Simulation summary

B₄NP₂As in Cm by DFT (PBEsol) (remark: doubtful: the gap is so narrow that the bands may be inverted) -> hole conductivity effective mass (directional harmonic mean) 0.275 m0
K₂Na₂SiCN₄ in Cm by r2SCAN meta-GGA -> enthalpy of formation -0.3 eV per atom
RbCuSeTe₂ in C2/c by MACE-MPA-0 (machine-learned potential) (remark: doubtful: the cell is unstable against strain in DFT) -> Voigt–Reuss–Hill shear modulus 6.97 GPa, isotropic Young's modulus in the Voigt–Reuss–Hill (VRH) scheme 19.31 GPa, polycrystalline Poisson's ratio ν (Hill average) 0.386, polycrystalline longitudinal elastic wave velocity v_l 2.704 km/s, polycrystalline transverse sound velocity 1.165 km/s, elastic Debye temperature θ_D 124.4 K
Sr3BrCl5 in Amm2 by DD-RSH-CAM -> theoretical lowest direct bandgap 7.896 eV